Ca3AgMg2 (P4/mmm), on the lattice of Ca3AgIn2 by hybrid DFT (HSE06) -> density of states within about 0.2 eV of the Fermi energy 0.673 states/eV per atom
VWSe₂Te₂ (P3m1), keeping the TaWSe₂Te₂ lattice by DFT (r2SCAN) -> density of states within about 0.2 eV of the Fermi energy 0.124 states/eV per atom, DOS spin polarization near E_F 73.10 %, largest on-site spin moment 1.209 μB